a-InGaZnO (In:Ga:Zn = 1:2:1), Zn atom (bonded to 4 O; 2.53 Å from the defect) at interstitial H (charge -1; as a hydroxyl; nearest metals Zn at 2.5 Å, Zn at 2.5 Å, Ga at 2.6 Å, Ga at 2.6 Å and Ga at 2.9 Å) / r²SCAN (remark: such values missed their lab check; a learned potential made the glass; metals trap two of the electrons, and in HSE06 such forms are almost never as stable as charge +1; includes a lasting rearrangement of the glass; the sign means little, as η is near 1) / ⁶⁷Zn NMR quadrupolar coupling parameter C_Q: 19.8 MHz / electric field gradient asymmetry parameter: 0.98